First-principles data

compound	symmetry	case	functional	energy above rivals with all the Li removed [meV per atom]	energy above rivals once emptied of Li [meV per atom]
orthorhombic Li$_2$Mn$_2$S$_3$O$_{12}$	Fmm2, No. 42	element: Li	the removal of an element (r2SCAN, with a rival that only a learned potential relaxed), in part estimated by learned potentials	50	50